Q: What does r²SCAN give for an O atom (neighbours Ga at 1.86 Å (which has 4 O), Zn at 1.95 Å (4 O), Zn at 2.06 Å (4 O), Ga at 2.20 Å (4 O); 2.41 Å from the defect) at interstitial H (charge -1; as H on metal; nearest metals Ga at 1.6 Å, Zn at 2.3 Å, Zn at 2.5 Å, In at 3.1 Å and Ga at 3.1 Å) in a-InGaZnO4 (cooling rate 270 K/ps) (remark: such values missed their lab check; a learned potential made the glass; usually not the lowest form at this charge)?
A: The ¹⁷O C_Q is -3.79 MHz and the EFG asymmetry parameter η is 0.52.